DFT results

Experimentally, unstrained HfO2 (phase not stated) has an electronic permittivity of 4 (from refractive index squared). When rutile hafnium oxide in P42/mnm, No. 136 (+3.6% strain applied along the [100] axis) is calculated with PBE, the mean electronic relative permittivity is 4.699.

We ran LDA on ZnMgO2 in R-3m, No. 166 and found that its mean electronic relative permittivity is 4.165, its long-wavelength refractive index (mean over directions) is 2.041 and its birefringence (extraordinary less ordinary index) is -0.012.